According to mBEEF, rhombohedral Ga$_2$Al$_2$BP$_5$ (R3m) (biaxially strained by +0.5% in the (10-10) plane) has a calculated smallest direct gap of 1.260 eV. At the PET-OMat-S (machine-learned potential) level, SrTl2Sb2 (R-3m) (remark: without LO-TO splitting) shows a top optical phonon of 123 cm-1. According to DFT (PBEsol), HfNi2Cu (I4/mmm) has a bulk modulus of 185 GPa. At the hybrid DFT (HSE06) level, orthorhombic La$_4$Pt$_4$Bi$_3$Sb (Imm2) shows an energy of formation of -1.2 eV/atom. At the PET-OMAD-S (machine-learned potential) level, ordered Cs1.5Rb0.5LiP (Pm) (-3% uniaxial deformation along [100]) shows a volume of 33 Å³/atom. According to PET-MAD-S 1.6+D3(BJ) (machine-learned potential), monoclinic Zr$_2$PbGeS$_6$Se$_2$ (Cm) (biaxially strained by +1% in the (100) plane) (remark: without LO-TO splitting) has a top optical phonon of 526 cm-1. According to DFT (PBEsol), rhombohedral Sc$_2$In$_2$Ga$_3$N$_7$ (R3m) has a calculated band gap of 0.7 eV. When unstrained ZrO2 (tetragonal, P42/nmc) is measured, the band gap is 5.8 eV. According to DFT (PBEsol), tetragonal ZrO$_2$ (uniaxial strain ε = -2% along [001]) has a calculated band gap of 3.8 eV. At the DFT (r2SCAN) level, monoclinic Cd$_3$HgSTe$_3$ (Pm) (3 GPa) (remark: without LO-TO splitting) shows a top optical phonon of 267 cm-1. At the DFT (PBEsol) level, hexagonal Sc$_2$Ni$_2$GeSi (P-6m2) shows a bulk modulus of 132 GPa. At the vdW-DF3-opt1 level, Sc2PBi (P63/mmc) (at 0.5 GPa) shows a density of states within about 0.2 eV of the Fermi level of 0.621 states/eV per atom. According to PET-MAD-S 1.6 (machine-learned potential), monoclinic MgCdHg$_2$S$_4$ (Pm) has a lowest optical phonon at the zone centre (negative if imaginary) of 23.18 cm⁻¹. At the vdW-DF level, HfNb2TaC4 (P2/m) shows an energy of formation of -0.8 eV/atom. According to rVV10, tetragonal Ba$_2$TlNbO$_6$ (I4/m) has an energy of formation of -2.5 eV/atom. At the DFT (PBEsol) level, TaNb2N3 (P4/mmm) shows a lowest optical phonon at the zone centre (negative if imaginary) of 143.8 cm⁻¹. At the DFT (PBEsol) level, trigonal Sn$_2$SiGe$_3$ (P3m1) (remark: without LO-TO splitting) shows a top optical phonon of 339 cm-1. At the SG4 level, CuAgB2S2Se2 (C2) (remark: doubtful: it includes the strain energy of another functional's geometry) shows an energy of mixing from CuBSSe and AgBSSe in the I212121 structure of 25.46 meV/atom. At the GAM level, LiRuF6 (P312) shows a lowest optical phonon at the zone centre (negative if imaginary) of 105.9 cm⁻¹. According to hybrid DFT (HSE06), Zr2SnS6 (C2/m) has a mean electron mass of 0.57 m_e. According to DFT (r2SCAN), trigonal TiVSeTe$_3$ (P3m1) (remark: doubtful: it includes the strain energy of another functional's geometry) has an energy of formation of -0.6 eV/atom. At the DFT (PBEsol) level, orthorhombic Ba$_2$Zn$_4$Al$_2$SiGe (Amm2) (uniaxial strain ε = -1.5% along [001]) shows a lowest optical phonon at the zone centre (negative if imaginary) of 51.11 cm⁻¹. At the DFT (r2SCAN) level, rhombohedral In$_2$Ga$_3$N$_4$Sb (R3m) (remark: without LO-TO splitting) shows a top optical phonon of 709 cm-1. At the DFT (PBEsol) level, 2H-ScCuO$_2$ (P6$_3$/mmc) (under +2.25% shear between [0001] and [11-20]) shows a lowest optical phonon at the zone centre (negative if imaginary) of 49.03 cm⁻¹. At the DFT (r2SCAN) level, Mg2CdHg4S7 (R3m) shows a volume of 25 Å³/atom.